Calculated properties

* elementary step OH* + * → H* + O* on Ru(0001) with 7.9 O/nm² pre-adsorbed, 1.02 nm² cell: RPBE//rev-vdW-DF2 (remark: not checked against measurements) reaction energy (each species adsorbed separately) 0.13 eV
* amorphous SiO2, reaction Si-O + H2S → Si-SH + H-O of one molecule with one Si-O bond, at one 1.62 Å bond picked as typical, with the attacked Si bonded to 4 O, and the leaving O to 2 Si at an angle of 142° to the bond: rev-vdW-DF2 on r²SCAN+rVV10 geometries (remark: the same calculation in r2SCAN+rVV10 missed its lab check on reaction energies; a learned potential made the glass) reaction energy (from the free gas and the empty glass, negative if favourable) 1.29 eV
* Au(111) whose terrace holds 3.4 Cl atoms per nm², etch step *AuCl2 + *Cl → AuCl3(g) (the Au is an adatom, and takes Cl from the terrace), 1.16 nm² cell: r²SCAN+rVV10 (remark: not checked against measurements) reaction energy (to the separated products) 3.90 eV, reaction energy (to the adsorbed products, before desorption) 1.02 eV, desorption energy of the gaseous product 2.88 eV
* the reaction MoO2Br2* → MoO2Br* + Br* on Mo/N-terminated β-Mo2N(001): r²SCAN+rVV10//rev-vdW-DF2 (remark: this method puts whole depositions too far uphill) reaction energy (each species adsorbed separately) 0.17 eV
* decomposition of surface-bound cyclo[CH(SiCl)CHCHCHCH] to surface cyclopentadienyl and surface SiCl on CoSi(100) terminated by both Co and Si: RPBE//rev-vdW-DF2 (remark: not checked against measurements) reaction energy (each species adsorbed separately) 0.18 eV
* *CH3OH + *I → *CH3O + *HI on Mo(110): RPBE//rev-vdW-DF2 (remark: not checked against measurements) reaction energy (each species adsorbed separately) 1.08 eV
* reaction acac* → CH3C(CH)O* + CH3CO* on Si-terminated CoSi2(111), acac: acetylacetonate: rev-vdW-DF2 (remark: not checked against measurements) reaction energy (each species adsorbed separately) -0.50 eV
* loss of one H atom from adsorbed CH3CH2CH2 to the Al/Sc-terminated Al3Sc(111) surface, leaving CH3CH2CH* and H*: optB88-vdW//rev-vdW-DF2 (remark: not checked against measurements) reaction energy (each species adsorbed separately) -0.37 eV
* elementary step CHC* + * → CH* + C* on Rh(111): rev-vdW-DF2 (remark: not checked against measurements) reaction energy (each species adsorbed separately) -0.45 eV
* dissociation of adsorbed Ta(CO)4 to adsorbed Ta(CO)3 and CO on N-terminated ε-TaN(10-11): RPBE//rev-vdW-DF2 (remark: this method puts whole depositions too far uphill) reaction energy (each species adsorbed separately) -0.18 eV
* the reaction TiI4* + H* → TiI3* + HI* on Si-terminated TiSi(210) (axes b < c < a): optB88-vdW//rev-vdW-DF2 (remark: this method puts whole depositions too far uphill) reaction energy (each species adsorbed separately) 0.95 eV
* reaction Al(N(CH3)2)2(Me-amd)* → Al(N(CH3)2)2* + Me-amd* on Al-terminated RuAl(100), Me-amd: N,N'-dimethylacetamidinate: optB88-vdW//rev-vdW-DF2 (remark: this method puts whole depositions too far uphill) reaction energy (each species adsorbed separately) -0.20 eV
* decomposition of Si3H8* to SiH3SiHSiH3* + H* over silicon-terminated C54 TiSi2(111) with additional preadsorbed silicon (8.8 atoms/nm²), 1.36 nm² cell: r²SCAN+rVV10//rev-vdW-DF2 (remark: not checked against measurements) reaction energy (each species adsorbed separately) -0.89 eV
* Cu2O(100) with 5.6 bridging OH per nm² (a model of copper's native oxide), reaction C4H12NOSi* + H* → C4H13NOSi at a full inhibitor layer of bis(dimethylamino)dimethylsilane (bound by SiMe2(NMe2)2 + H* → SiC4H12N* + C2H7N; 1.4 per nm²), 1.43 nm² cell: rev-vdW-DF2//r²SCAN+rVV10 (remark: r2SCAN+rVV10 missed its lab check on layers' densities and losses; its electronic state is in doubt) reaction energy (to the separated products) 3.21 eV, desorption energy of the gaseous product 1.36 eV
* the reaction WH2(Cp)* → WH(Cp)* + H* on W(110): r²SCAN+rVV10//rev-vdW-DF2 (remark: this method puts whole depositions too far uphill) reaction energy (each species adsorbed separately) -0.24 eV
* reaction Rh(acac)3* → Rh(CH3C(O)CC(CH3)O)(acac)2* + H* on Al/Rh-terminated RhAl(110), acac: acetylacetonate: RPBE//rev-vdW-DF2 (remark: this method puts whole depositions too far uphill; the surface itself rearranges; close to its periodic image, so may depend on the cell's size) reaction energy (each species adsorbed separately) -0.88 eV
* clean (111) surface of copper, reaction Hf(NO3)4 → HfN4O12* (with its ring open) at a full inhibitor layer of aniline (bound by aniline → C6H6N* + ½ H2; 5.4 per nm²), 1.48 nm² cell: r²SCAN+rVV10 (remark: not checked against measurements; a surface atom is drawn up, over an unknown barrier) reaction energy (from the separated reactants to the adsorbed products) 0.05 eV
* the reaction AlH(CH3)Br* → Al(CH3)Br* + H* on Al-terminated Al3Ta(110): rev-vdW-DF2 (remark: this method puts whole depositions too far uphill) reaction energy (each species adsorbed separately) 0.64 eV
* splitting of chemisorbed MoI3 into adsorbed MoI2 and an iodine adatom on Si-terminated MoSi2(112) with the tetragonal structure: optB88-vdW//rev-vdW-DF2 (remark: this method puts whole depositions too far uphill) reaction energy (each species adsorbed separately) -0.26 eV
* clean (0001) surface of cobalt, reaction MoOCl4 → MoOCl3* + Cl*, 0.84 nm² cell: rev-vdW-DF2//r²SCAN+rVV10 (remark: not checked against measurements) reaction energy (from the separated reactants to the adsorbed products, with the surface annealed) -3.95 eV
* Si(100)-(2×1):H with one H per dimer atom, reaction MoO2Br2 → MoOBr2(H)* + O* (in which its Mo-O bond parts, with what it took from the surface in brackets), 1.18 nm² cell: HSE06-D3(BJ)//r²SCAN+rVV10 (remark: not checked against measurements) reaction energy (from the separated reactants to the adsorbed products) -1.88 eV
* adsorbate-free monoclinic HfO2(-111), reaction Hf(NEtMe)4 → Hf(NEtMe)3* + NEtMe* (dissociative adsorption), 1.31 nm² cell: ωB97M-V//r²SCAN+rVV10 (remark: not checked against measurements) reaction energy (from the separated reactants to the product) -3.80 eV, reaction energy (from the separated reactants to the product, at the best site found) -4.54 eV
* splitting of Al(CH3)3Cl* into Al(CH3)2Cl* + CH3* on the mixed aluminum/cobalt-terminated CoAl(110) surface: RPBE//rev-vdW-DF2 (remark: this method puts whole depositions too far uphill) reaction energy (each species adsorbed separately) -0.81 eV
* (0001) face of beta-Si3N4 carrying 6.0 NH2 and 6.0 NH groups per square nanometer, etch step (*N)2SnF2 + H2O(g) → (*N)SnF2(OH) + *NH (H2O breaking the Sn-N back bond; once the site has reacted with 1 HF; Sn in place of the reacting Si atom; the site also has a dative bond to *NH2), 1.50 nm² cell: rev-vdW-DF2//r²SCAN+rVV10 (remark: not checked against measurements; other bonds change too) reaction energy (from the separated reactants to the product, at the best site found) -0.64 eV
* hfac ligand loss on Ir(111) (IrO(hfac)* → IrO* + hfac*), hfac: hexafluoroacetylacetonate: rev-vdW-DF2 (remark: this method puts whole depositions too far uphill) reaction energy (each species adsorbed separately) -0.57 eV
* amorphous Al2O3 surface bearing 7.2 OH groups per nm², reaction SiPh(OMe)3 → SiPh(OMe)2* + OMe* (SiPh(OMe)3 = trimethoxy(phenyl)silane), 2.22 nm² cell: ωB97M-V//r²SCAN+rVV10 (remark: not checked against measurements; a product has no bond to the surface, and might desorb; one patch of a glass that a learned potential made; the slab has a lower form) reaction energy (from the separated reactants to the adsorbed products) -1.20 eV
* the reaction AlF2* → AlF* + F* on Al-terminated γ-TiAl(110): r²SCAN+rVV10//rev-vdW-DF2 (remark: this method puts whole depositions too far uphill; the slab's lower magnetic state isn't used) reaction energy (each species adsorbed separately) 0.50 eV
* Pt(CH3)2(CO)* → Pt(CH3)2* + CO* on Si-terminated PtSi(011) (lattice parameters b < a < c): RPBE//rev-vdW-DF2 (remark: this method puts whole depositions too far uphill; a pose with a barely broken bond is lower) reaction energy (each species adsorbed separately) -0.12 eV
* reaction RuF* → Ru* + F* on Ru/Si-terminated CsCl-type RuSi(110): rev-vdW-DF2 (remark: this method puts whole depositions too far uphill) reaction energy (each species adsorbed separately) 0.17 eV
* H atom transfer from adsorbed SiH2Cl to the Si-terminated TaSi2(10-12) surface, leaving SiHCl*: rev-vdW-DF2 (remark: not checked against measurements) reaction energy (each species adsorbed separately) -0.26 eV
* reaction NH* + O* → OH* + N* on Al-terminated θ-CuAl2(001): RPBE//rev-vdW-DF2 (remark: not checked against measurements) reaction energy (each species adsorbed separately) 1.24 eV
* surface reaction PF2* → PF* + F* on the Si-terminated MnP-type RhSi(011) surface (axes b < a < c): rev-vdW-DF2 (remark: not checked against measurements) reaction energy (each species adsorbed separately) -1.08 eV